First-principles data

1. SrCaPt [F-43m, no. 216]: DFT-PBE heat of formation -0.7 eV per atom
2. CmNiSi3 [I4mm]: DFT-r2SCAN heat of formation -0.6 eV per atom
3. Ho3RuPt2 [P4/mmm, no. 123]: DFT-r2SCAN heat of formation -1.1 eV per atom
4. LaRh2B2 [Fddd]: DFT-r2SCAN heat of formation -0.8 eV per atom
5. Rb3K5Nb8N16 [P-1, no. 2]: DFT-r2SCAN heat of formation -1.0 eV per atom
6. lithium disilicate [Pbcn, no. 60]: DFT-r2SCAN heat of formation -2.8 eV per atom [observed: Li2Si2O5 (phase not stated): formation enthalpy -2560.9 kJ/mol, or -2.9491 eV/atom (single crystal, 298.15 K, solution calorimetry)]
7. zirconium nitride iodide [R-3m, no. 166]: r2SCAN+D4 heat of formation -1.7 eV per atom
8. V2CN [P63/mmc]: r2SCAN+rVV10 heat of formation -0.9 eV per atom